{"compound": "Tl3NaCs2Br6", "space_group": "C2/m, #12", "method": "r2SCAN with spin–orbit coupling", "r2SCAN gap with SOC [eV]": 3.22}
{"compound": "C8H8ClNO6", "space_group": "P-1", "method": "r2SCAN with spin–orbit coupling", "r2SCAN gap with SOC [eV]": 2.78}
{"compound": "rock-salt CdS", "method": "r2SCAN with spin–orbit coupling", "r2SCAN gap with SOC [eV]": 0.74, "experiment": "CdS (hexagonal, P63mc): band gap = 2.42 eV"}
{"compound": "Cu4Hf7S16", "space_group": "R3m", "method": "r2SCAN with spin–orbit coupling", "r2SCAN gap with SOC [eV]": 0.54}
{"compound": "BaLiRb2Cl5", "space_group": "Cmc21, #36", "method": "r2SCAN with spin–orbit coupling", "r2SCAN gap with SOC [eV]": 5.78}
{"compound": "K5LiBr6", "space_group": "C2/m", "method": "r2SCAN with spin–orbit coupling", "r2SCAN gap with SOC [eV]": 4.92}
{"compound": "SnSrN2", "space_group": "I-42d, #122", "method": "r2SCAN with spin–orbit coupling", "r2SCAN gap with SOC [eV]": 1.59}
{"compound": "MgAl(HPO4)(PO4)·2H2O", "space_group": "P21, #4", "method": "r2SCAN with spin–orbit coupling", "r2SCAN gap with SOC [eV]": 6.02}
{"compound": "Nb2MgRa3O9", "space_group": "P-3m1, #164", "method": "r2SCAN with spin–orbit coupling", "r2SCAN gap with SOC [eV]": 3.29}
{"compound": "Li5SbO4", "space_group": "P21/m", "method": "r2SCAN with spin–orbit coupling", "r2SCAN gap with SOC [eV]": 3.33}
{"compound": "In2Se5", "space_group": "I4/m, #87", "method": "r2SCAN with spin–orbit coupling", "r2SCAN gap with SOC [eV]": 1.59}
{"compound": "YLi2AtO6", "space_group": "R-3, #148", "method": "r2SCAN with spin–orbit coupling", "r2SCAN gap with SOC [eV]": 1.94}